DFT results

Q: What does r²SCAN+rVV10 give for orthorhombic Sb₇O₆F₉ (space group Aem2)?
A: The mean atoms-in-molecules (AIM) basin volume for Sb is 19.7 Å³, the mean atoms-in-molecules (AIM) basin volume for O is 15.2 Å³ and the mean atoms-in-molecules (AIM) basin volume for F is 14.3 Å³.